DFT results

r²SCAN gives a C dangling bond back-bonded to three Si atoms near the interface of SiO2 on the polar (0001) and (000-1) faces of 4H-SiC (4H-SiC(000-1) C-face/SiO2, interface no. 2, 1.0 Å on the semiconductor side) (remark: one site in one model; shallow levels aren't counted) a stable charge state at the VBM of 4H-SiC of 0.00 e and a stable charge state at the CBM of 4H-SiC of -1 e.